Calculated properties

Ba2 Cd1 Se3 (Pnma), (001) slab by r2SCAN+rVV10 -> surface energy per unit area 0.5 J/m2
Hf1 N4 Sc3 (Pm$\bar{3}$m) by DFT (r2SCAN) -> B$_0$ 234 GPa